Crystal & Symmetry & Method & Remark & ΔE$_f$ [eV per atom] \\
\hline
InTi$_3$ & I4/mmm, #139 & r2SCAN+rVV10 & doubtful: it includes the strain energy of another functional's geometry & -0.2 \\
BiFeTi3Sc3Sb & P-6, no. 174 & MS0 & doubtful & -0.5 \\
sodium tetrachlorogallate (NaGaCl$_4$) & P2$_1$2$_1$2$_1$, #19 & r2SCAN & doubtful: it includes the strain energy of another functional's geometry & -1.6 \\
CuRhIrSc$_3$ & C2/m, #12 & PBEsol & - & -0.8 \\
In$_7$Pd$_2$Sc & I4/mmm, #139 & r2SCAN+SOC & doubtful: it includes the strain energy of another functional's geometry & -0.5 \\
AlAgAu$_4$Mg$_2$ & R$\bar{3}$m, #166 & SG4 & doubtful: it includes the strain energy of another functional's geometry & -0.4 \\
Ag$_2$Ba$_4$O & P2$_1$/m, #11 & r2SCAN & - & -0.9 \\
beta-zinc orthoarsenite & - & PBEsol & - & -1.4 \\
BiCaTe$_2$Br & C2/m, #12 & TM & doubtful: it includes the strain energy of another functional's geometry & -1.1 \\
Cd$_3$MgAsSe$_2$I & P1, #1 & PBEsol & - & -0.6 \\
AlTaZrC & Imm2, #44 & HSE06 & doubtful: it includes the strain energy of another functional's geometry & -0.7 \\
Ba2YS3 & P-3m1 & r2SCAN & - & -2.4 \\
BiCu$_2$O$_3$ & P2$_1$/c, #14 & PBEsol & - & -0.8 \\
AlGaTa$_4$C$_2$ & P$\bar{6}$m2, #187 & r2SCAN+D3(BJ)-ATM & - & -0.6 \\
SnCo$_7$FeTa$_3$ & R3m, #160 & r2SCAN & doubtful: it includes the strain energy of another functional's geometry & 0.0 \\
Fe3Co2Ni & P4mm & r2SCAN & doubtful: it includes the strain energy of another functional's geometry & 0.0 \\